DFT results

Task: estimate the rev-vdW-DF2 result for the band of the Si-O stretch of OH bonded to Si (mixed with the bend of OH bonded to Si; motion of the slab's own bonds; the 2nd highest in wavenumber of 3 such; one mode per cell) at the reacting site after the step O-HfBr3* + H → O-HfBr2* + HBr (earlier: HfBr4 binds at O-H and loses Br as HBr) on α-cristobalite SiO2(101) surface with 4.9 single silanol groups per nm² (1.6 nm² supercell) (remark: not checked against measurements; the product may have lower forms).
Answer: integrated IR absorption intensity per cell, polarised along the surface normal 66 km/mol